* Zr at an Hf site in a-Hf₄₁Si₁₁N₄₈, mean over sites: r2SCAN (remark: not checked against measurements; a learned potential made the glass; sites were chosen for an easy hop of the host's atom) vacancy binding energy, Eb, with a neighbouring Hf vacancy (positive if attractive) 0.02 eV, energy barrier for hopping into an adjacent Hf vacancy 1.78 eV, excess activation energy of vacancy-mediated hopping over Hf's own (hop barrier difference less vacancy binding) -0.05 eV
* the reaction Si2Cl6* → 2 SiCl3* on Si-terminated tetragonal MoSi2(112) precovered with 3.2 PF3 per nm², 1.24 nm² cell: harmonic transition-state theory on RPBE//rev-vdW-DF2 (remark: a lower path may have been missed; only an estimate, as no saddle converged; may be too fast, as any rise to the separated fragments isn't counted) log10 of the reactive sticking probability at 300 °C, assuming no blocking by the layer -25.5
* S adatom on a freestanding 1T-phase PtSe₂ monolayer: HSE06 (remark: such sites, shapes and spins missed their lab check) Bader partial charge on the S atom, cell charge -1 -0.49 e
* α-cristobalite SiO2(101) with 4.9 single silanols per nm², band of the C-H stretch of CH2 bonded to two C (the higher in wavenumber of 2 such; one mode per cell) at the reacting site after the step Ru(chd)(CO)3 → Ru(chd)(CO)2* + CO (chd = 1,3-cyclohexadiene), 1.6 nm² cell: r2SCAN+rVV10 (remark: the product may have lower forms) mean bond length ⟨r⟩ of the stretching bonds 1.094 Å, Cartesian IFC between the bonded atoms in the bond direction 29.5 eV/Å²
* cubic Au (gold) (space group #225), W on a lattice site: PBEsol on r2SCAN geometries (remark: not checked against measurements) W defect formation energy (reference: elemental bulk W) 1.78 eV
* monoclinic InGaZnO₄ (IGZO) (space group #10), defect pair of a vacant In site and a W dopant on an In site, Ga and Zn ordered in rows, charge -1, spin 1/2, on the In site with 6 O at a mean 2.19 Å and the In site with 6 O at a mean 2.19 Å, about C1 symmetry, nucleus: O with 1 W at 2.03 Å, 1 Zn at 2.03 Å and 2 In at 2.21 to 2.22 Å, 2.03 Å from the atom with the most spin: PBEsol on HSE06 geometries (remark: sensitive to the k-mesh) isotropic ¹⁷O HFCC -14.1 MHz, electron–nuclear dipolar coupling constant T for ¹⁷O (A∥ = A_iso + 2T) -3.40 MHz, oxygen-17 quadrupole coupling constant (QCC) 0.69 MHz, spin density integrated over the atom's Voronoi cell 0.041 electrons
* SiH3 adsorbed on Si-terminated MnP-type RhSi(011) (axes b < a < c) precovered with 12.6 Si per nm², 1.58 nm² cell: RPBE//rev-vdW-DF2 (remark: the same calculation in rev-vdW-DF2 missed its lab check on clean surfaces; the search may have missed a lower arrangement of the layer) formation energy referenced to gas-phase SiH₄ and H₂ -0.32 eV
* SiO₂ film on the GaN(11̄00) substrate, Ga atom (bonded to 1 O at 1.81 Å and 3 N at 1.85 to 2.00 Å; 1.8 Å from the defect's centre; 0.8 Å into the GaN from the interface) at an N dangling bond (backed by three Ga) (charge -1; 0.8 Å into the GaN from the interface) in a stack: PBEsol ΔSCF on HSE06 geometries (remark: atoms' shifts narrowly missed their lab check; one small model of the interface) Ga 2p XPS chemical shift relative to the average binding energy inside defect-free GaN -1.00 eV, initial-state term of the Ga 2p XPS chemical shift, measured from the mean peak position within the GaN layer of the defect-free model -1.31 eV, total Ga 2p BE shift minus its initial-state part (ref. mean line inside defect-free GaN) 0.31 eV
* amorphous In-Ga-Zn-O (In:Ga:Zn = 1:3:6), O atom (bonded to 1 Ga and 2 Zn; 2.95 Å from the defect) at interstitial H (charge -1; as H on metal; nearest metals Ga at 1.6 Å, Ga at 2.0 Å, Ga at 2.9 Å, In at 3.0 Å and Zn at 3.3 Å): LAK on r2SCAN geometries (remark: such values missed their lab check; a learned potential made the glass; usually not the lowest form at this charge) ¹⁷O quadrupole coupling constant (C_Q) 3.59 MHz
* hydroxylated hexagonal La₂O₃(0001) (10.0 OH nm⁻²), reaction O-Zr(NEtMe)3* + H2O → O-Zr(NEtMe)2(OH)* + HNEtMe (co-reactant's ligand exchange; following O-H* + Zr(NEtMe)4 → O-Zr(NEtMe)3* + HNEtMe; the grafted Zr is bonded to one O and one OH of the surface), 1.20 nm² cell: r2SCAN+rVV10 change in the pre-reaction adsorption energy on including ZPE 0.11 eV, zero-point correction to ΔE_rxn, from the separated reactants to the separated products 0.12 eV
* HfZrO4 (space group Pc), Mn on Hf's site, polar orthorhombic phase, Hf and Zr in alternate (001) planes, charge 0, spin 3/2, about C1 symmetry, nucleus: Mn with 6 O at 1.85 to 2.06 Å, part of the defect and with the most spin: r2SCAN on HSE06 geometries spin density integrated over the atom's Voronoi cell 2.923 electrons
* short-circuited Ir(111)/Hf₀.₅Zr₀.₅O₂(111)/Ir(111) capacitor with the film in the ferroelectric Pca2_1 phase, 6 cation planes thick, ordered alloy, fcc Ir strained to fit the film, abrupt single-domain model, polarization counted from cubic fluorite, with 1/2 O removed and 1/2 N added for each outermost cation at its top interface, polarized away from the top interface: r2SCAN+rVV10 (remark: the same calculation in HSE06 missed its lab check) φBn at the interface where P points from the electrode into the film 1.99 eV, Schottky barrier for electrons ΦBn (P toward the contact) 2.29 eV, hole injection barrier at the electrode from which the polarization points away 2.60 eV, hole Schottky barrier height with polarization pointing toward the interface 2.30 eV
* clean (101̄0)-oriented GaN surface, Co atom (bonded to 7 C, and to Ga of the surface) of intact adsorbed CoCp(CO)2, coverage 1.01 per nm²: r2SCAN+rVV10 shortest Co–C bond length 1.69 Å, maximum bond distance r_max(Co–C) 2.10 Å, length of the Co-Ga bond to the substrate 2.44 Å, height above the topmost non-hydrogen atom of the adsorbate-free surface 2.4 Å
* interstitial O near the interface of SiO2 on the polar faces of 4H-SiC (model 3), 0.7 Å into the amorphous SiO2 from interface 1, the Si face, (0001), of 4H-SiC against SiO2, bonded to 1 C + 1 Si at charge +2, bonded to 2 Si at charge -2: r2SCAN (remark: one site in one model; one charge is only metastable; the same calculation in HSE06 missed its lab check) +1/0 trap level above the valence band edge of 4H-SiC -0.04 eV
* gaseous La(OH)(OEt)2, name: diethoxo(hydroxo)lanthanum: ωB97M-V without VV10//ωB97X-D3(BJ) μ 2.31 D
* θ-TaN(0001), with a full layer of NH in the places of the next N, reaction N-H* + MoO2Cl2 → N-MoO2Cl* + HCl (first ligand exchange), 0.89 nm² cell: r2SCAN+rVV10 (remark: its electronic state is in doubt) zero-point correction to ETS, with the separated reactants as the zero of energy -0.15 eV, zero-point correction to ΔE_rxn, from the separated reactants to the separated products -0.12 eV
* loss of one H atom from adsorbed CH₃CH₂OH to the Ir(111) surface, leaving CH₃CHOH* and H*, at a CH₂CHCH₂ precoverage of 2.9 per nm², 1.03 nm² cell: r2SCAN+rVV10//rev-vdW-DF2 (remark: the same calculation in rev-vdW-DF2 missed its lab check on clean surfaces' barriers; it binds differently on the clean surface) difference in gas-referenced transition-state energy between the covered and clean surfaces (covered − clean) 0.48 eV
* 4H-silicon carbide, defect pair of a vanadium dopant on a Si site and antisite Si on the C sublattice, 4H polytype, charge +2, spin 1/2, on the hexagonal site of C and the hexagonal site of Si, about Cs symmetry: HSE06 summed spin population Σρ(C) 0.09 electrons, summed spin population Σρ(Si) 0.02 electrons, summed spin population Σρ(V) 0.89 electrons
* amorphous In-Ga-Zn oxide (In:Ga:Zn = 1:3:2), O atom (of a hydroxyl; neighbours Ga at 1.91 Å (which has 5 O), Zn at 2.07 Å (5 O); H at 0.971 Å; 0.97 Å from the defect) at interstitial H (charge +1; as a hydroxyl; nearest metals Ga at 2.3 Å, Ga at 2.4 Å, Zn at 2.5 Å, Zn at 2.9 Å and Ga at 3.1 Å): r2SCAN (remark: such values missed their lab check; a learned potential made the glass; includes a lasting rearrangement of the glass) ¹⁷O quadrupole coupling constant (C_Q) -6.45 MHz, asymmetry ηQ of the quadrupole coupling tensor 0.75
* α-quartz germanium dioxide, Y dopant on a Ge site, net spin 2 μB at charge +1 and 1 μB at charge 0: HISS + one-dimensional multiphonon theory with HSE06 coupling (remark: it has rearranged away from the named sites; the same atoms are lower as another defect; the spin is unsure; a real capture probably passes through an excited state; one vibration describes it poorly; from an extrapolated curve; near or past the s-wave limit, so it only shows fast capture; such values missed their lab check badly, and real capture can be far faster) direct MPE hole capture cross section at room temperature (initial charge 0) 5e-15 cm²
* amorphous In-Ga oxide (In:Ga = 1:5), Ga atom (with a share of the trapped electrons; neighbours O at 1.84, 1.90 and 1.91 Å; nearest metal Ga at 2.47 Å; 1.73 Å from the defect) at an O vacancy (charge 0; the missing O was bonded to 3 Ga; nearest metals Ga at 1.4 Å, Ga at 1.7 Å, Ga at 2.1 Å, Ga at 3.1 Å and Ga at 3.6 Å): r2SCAN ΔSCF (remark: not checked against measurements; a learned potential made the glass) Ga 2p binding energy relative to the average for gallium in the defect-free film -0.45 eV
* sinoite (disilicon dinitride oxide), Cu dopant on a Si site, net spin 2 μB at charge -1 and 1 μB at charge -2: r2SCAN offset ΔQ of the potential energy curve minima for charge states -1 and -2 1.19 amu^½ Å, ΔR_max between charge states -1 and -2 0.10 Å
* hydroxylated monoclinic ZrO₂ (1̄11) facet with 4.5 μ-OH groups per nm², N atom (bonded to 2 C and Sn, and to Zr of the surface; one of 2 alike) of intact adsorbed Sn(NMe2)4, coverage 0.75 per nm²: r2SCAN+rVV10 (remark: a bond of the surface opens) shortest N–C bond length 1.47 Å, maximum bond distance r_max(N–C) 1.48 Å, d(N–Sn) 2.16 Å, length of the N-Zr bond to the substrate 2.50 Å, height above the topmost non-hydrogen atom of the adsorbate-free surface 1.0 Å
* restructured model of amorphous Si₃N₄ containing NH₂ and NH, one impact of a neutral 25 eV H atom, incident along the normal, aimed at a point 0.1 Å from the highest Si atom, on a line that passes 0.60 Å from H 0.7 Å above the top and 0.66 Å from N at the top, slab at 0 K: r2SCAN molecular dynamics (remark: one trajectory, not a mean; a learned potential made the glass) highest single-atom hydrogen recoil energy in the target 2.00 eV